Calculated properties

1. the reaction cyclo[C(CHCH3)CHCHCHCHCH]* → cyclo[C(CHCH2)CHCHCHCHCH]* + H* on Ru(0001) precovered with 2.0 CN per nm², 1.02 nm² cell: optB88-vdW//rev-vdW-DF2 (remark: the same calculation in rev-vdW-DF2 missed its lab check on clean surfaces' barriers) activation barrier from the adsorbed reactant 0.79 eV, reverse activation barrier from the separately adsorbed products 0.97 eV, energy of the transition state less that on the clean surface, both relative to the gas -0.23 eV
2. splitting of surface-bound AlO into adsorbed aluminum and oxygen atoms on Mo(111): optB88-vdW//rev-vdW-DF2 (remark: the same calculation in rev-vdW-DF2 missed its lab check; the barrier may be too low, as DFT didn't follow the whole path) activation barrier from the adsorbed reactant 0.74 eV